compound; functional; remark; TS C···N distance (bond cleavage) [Å]; abs(ν_imag) at the TS, rigid slab [1/cm]; Bader charge on the adsorbate in the transition state (net) [e]; zero-point vibrational energy correction to the forward reaction barrier [eV]
step CH3NC(CH2)N* → CH2CN* + CH3N* on the (001) surface of η2-CuAl (b < c < a) with Al/Cu termination; rev-vdW-DF2; the barrier may be too low, as DFT didn't follow the whole path; 2.38; 156; -2.10; -0.11
elementary step CCHN* → CHC* + N* at the Co/Si-terminated (110) surface of CoSi2; rev-vdW-DF2; -; 2.14; 282; -3.43; -0.07
dissociation of adsorbed CH2NH2 into adsorbed CH2 and NH2 on the Al-terminated Ni2Al3(10-11) surface; rev-vdW-DF2; -; 2.48; 294; -1.34; -0.19